Crystal; Case; Method; Remark; Minimum Ni–Si bond length [Å]; Largest bond length d(Ni–Si) [Å]; Surface–adsorbate Ni–Ti bond length [Å]
clean (010) face of orthorhombic NiSi (Pnma, shortest axis b); "surface Ni atom (bonded to 4 Si, and to Ti of the adsorbate; 0.1 Å below the adsorbate-free surface's top heavy atom) beside intact adsorbed Ti(OMe)4, coverage = 0.89/nm2"; r²SCAN+rVV10; "the thin slab distorts; the surface is metastable, as it has a lower form; partly dissociated, with a bond stretched by over 18%"; 2.22; 2.34; 2.36